PBEsol+D3 gives rhombohedral Zn2Ge2N3Cl3 [R3] an electron effective mass m* of 0.21 m_0.
PBE+D3 gives LuNaSSe [I41md] (+1% uniaxial strain along [110]) an electron effective mass m* of 0.36 m_0.
PBE gives ScTaO4 [P21] an electron effective mass m* of 1.99 m_0.
LDA gives trigonal ordered AlTe0.25Se0.5S0.25 [P3m1] (+0.8% uniaxial strain along [1-100]) an electron effective mass m* of 0.45 m_0.
GFN1-xTB (tight binding) gives orthorhombic ordered Sn0.25Si0.75C [Amm2] (+1.6% uniaxial strain along [100], other dimensions held) an electron effective mass m* of 0.42 m_0.
PBE predicts that a two-dimensional structure of ordered Sn0.375Ge0.625S0.375Se0.625 has an electron effective mass m* of 0.33 m_0.
MS2 predicts that trigonal MgGeN2 (magnesium germanium nitride) [P3m1] has an electron effective mass m* of 0.12 m_0.
SCAN gives tetragonal CaAl2ZrO6 [P4/mmm] (on the lattice of SrAl2ZrO6) an electron effective mass m* of 0.65 m_0.
PBE predicts that orthorhombic Ta2O5 (tantalum(V) oxide) [Cmmm] (+1% biaxial strain in the (100) plane) (remark: doubtful) has an electron effective mass m* of 0.42 m_0.
SCAN gives orthorhombic ZnIn2Se4 (zinc indium selenide) [Aem2] (-2.4% biaxial strain in the (001) plane) an electron effective mass m* of 0.13 m_0.
PBEsol predicts that orthorhombic Be2ZnF6 [C222] has an electron effective mass m* of 0.79 m_0.
LDA predicts that 4H-carborundum (+2% biaxial strain in the (0001) plane) (remark: doubtful: the result may have an error that comes from the set-up or the analysis) has an electron effective mass m* of 0.34 m_0. Experimentally, unstrained SiC (4H, P63mc) has an electron mass of 0.36 m_e (conductivity).
vdW-DF-cx predicts that InGa2Al2P5 [Imm2] (-3.6% biaxial strain in the (010) plane) has an electron effective mass m* of 0.37 m_0.
PBE gives LiMnO2 [P-1] an electron effective mass m* of 1.94 m_0.
PBE predicts that rhombohedral ordered PbSe0.5Te0.5 [R-3m] (remark: doubtful) has an electron effective mass m* of 0.13 m_0.
PBEsol gives AlVC2 [R3m] an electron effective mass m* of 0.67 m_0.